Calculated properties

compound & case & method & remark & gallium-71 quadrupolar coupling C_Q [MHz] & asymmetry parameter η of the electric field gradient tensor \\
\hline
InGaZnO$_4$ (amorphous) & Ga atom (with a share of the trapped electrons; neighbours O at 1.89, 1.90 and 1.95 Å; nearest metal Zn at 2.42 Å; 1.75 Å from the defect) at an O vacancy (charge 0; the missing O was bonded to 1 In, 1 Ga and 1 Zn; nearest metals Zn at 1.7 Å, Ga at 1.7 Å, In at 2.5 Å, Ga at 2.6 Å and In at 2.9 Å) & LAK on r2SCAN geometries & such values missed their lab check; a learned potential made the glass; includes a lasting rearrangement of the glass; the sign means little, as η is near 1 & -17.7 & 0.96 \\